DFT results

Formula  Space group  Case  Functional  Seebeck coefficient at 600 K (doping 1e+18 per cm³) [μV/K]  Seebeck coefficient at 600 K (doping 1e+19 per cm³) [μV/K]  Seebeck coefficient at 600 K (doping 1e+20 per cm³) [μV/K]  Seebeck coefficient at 600 K (doping 1e+21 per cm³) [μV/K]
SrAl2S4  Cccm  electrons  HSE06 with spin–orbit coupling  -618  -421  -231  -78